Calculated properties

| formula | system | functional | remark | change in the vacuum level from the unmodified surface, with potentials aligned deep in the slab [eV] |
|---|---|---|---|---|
| initially bare wurtzite ZnO(10-10), after adsorbing 1.5 HF per nm² | 1.34 nm² cell | RPBE//r2SCAN+rVV10 | - | 0.59 |
| initially bare anatase TiO2(101), after replacing 2.6 O per nm² by 2 Cl each | 1.16 nm² cell | rev-vdW-DF2//r2SCAN+rVV10 | - | 0.83 |
| initially bare bixbyite In2O3(111), after replacing 3.4 O per nm² by 2 Br each | 1.78 nm² cell | RPBE//r2SCAN+rVV10 | a rebuilt layer, which a real surface needn't reach | 1.08 |
| hydroxylated m-HfO2(001) (7.6 bridging OH/nm²) after adsorption of 1.9 HCl/nm² | 1.05 nm² cell | r2SCAN+rVV10 | - | 0.46 |
| HF/SiO2(0001) (α-quartz, 3.5 molecules nm⁻² adsorbed on the clean siloxane-bridged surface) | 1.44 nm² cell | HSE06//r2SCAN+rVV10 | a rebuilt layer, which a real surface needn't reach | -0.35 |
| Cl adsorbed on clean Si(100)-p(2×2) with tilted dimers, 3.4 atoms/nm² | 1.18 nm² cell | rev-vdW-DF2//r2SCAN+rVV10 | r2SCAN+rVV10 missed its lab check on level shifts | 0.47 |
| initially pristine α-Al2O3(0001) with HF adsorbed at 2.9 nm⁻² | 1.37 nm² cell | r2SCAN+rVV10 | - | 2.22 |
| AlN(10-10), with one NH2 on each top Al and one H on each top N, after adsorbing 1.1 HF per nm² | 0.93 nm² cell | RPBE//r2SCAN+rVV10 | - | 0.06 |
| a rearranged form of amorphous Si3N4 with NH2 and NH, after adsorbing 5.2 HCl per nm² | 1.16 nm² cell | r2SCAN+rVV10 | a rebuilt layer, which a real surface needn't reach; one patch of a glass that a learned potential made | 0.67 |
| Si0.5Ge0.5(100)-(2×1), one H per dimer atom, with 0.8 H per nm² then replaced by I | 1.23 nm² cell | r2SCAN+rVV10 | one random arrangement of the alloy; this method missed its lab check on level shifts | 0.30 |
| reconstructed hydroxylated hexagonal La2O3(0001) (OH-terminated) with 0.8 OH/nm² replaced by Br | 1.20 nm² cell | r2SCAN+rVV10 | - | 0.39 |
| initially bare Ge(100), with buckled dimers (p(2×2)), after adsorbing 1.6 H per nm² | 1.28 nm² cell | HSE06//r2SCAN+rVV10 | r2SCAN+rVV10 missed its lab check on level shifts | -0.02 |
| a rearranged form of fluorinated monoclinic ZrO2(-111), with F, after adsorbing 0.8 HF per nm² | 1.33 nm² cell | rev-vdW-DF2//r2SCAN+rVV10 | a rebuilt layer, which a real surface needn't reach | 0.04 |
| reconstructed clean β-Ga2O3(010) surface after replacement of 2.9 O atoms per nm² with 2 F each | 1.37 nm² cell | HSE06//r2SCAN+rVV10 | a rebuilt layer, which a real surface needn't reach | -0.95 |
| InP(110) + 8.2 Cl/nm² (adsorbed on the bare surface) | 1.47 nm² cell | HSE06//r2SCAN+rVV10 | a rebuilt layer, which a real surface needn't reach; r2SCAN+rVV10 missed its lab check on level shifts | 1.69 |
| monolayer MoS2, after replacing 11.5 S per nm² by 2 O each | 1.40 nm² cell | rev-vdW-DF2//r2SCAN+rVV10 | a rebuilt layer, which a real surface needn't reach | 0.60 |